r2SCAN run on Hf5Sn2 (space group C2/m) finished: magnetic moment per atom = 0.00 μB per atom
r2SCANh run on tetragonal Pb16Ti15RuO48 (space group I4/mmm) (remark: the magnetic order is undecided) finished: magnetic moment per atom = 0.03 μB per atom
r2SCAN run on orthorhombic SrIrO3 (space group Cmcm) finished: magnetic moment per atom = 0.00 μB per atom
HSE06 run on monoclinic SrYScTe4 (space group P2/m) finished: magnetic moment per atom = 0.00 μB per atom
r2SCAN run on Sc3O (space group P6322) finished: magnetic moment per atom = 0.00 μB per atom
HSE06 run on orthorhombic lithium iron silicate (Li2FeSiO4) (space group Pmn21) finished: magnetic moment per atom = 0.00 μB per atom
r2SCAN run on orthorhombic Ca2CdSb2 (space group Pnma) finished: magnetic moment per atom = 0.00 μB per atom
r2SCAN run on C49 hafnium digermanide finished: magnetic moment per atom = 0.00 μB per atom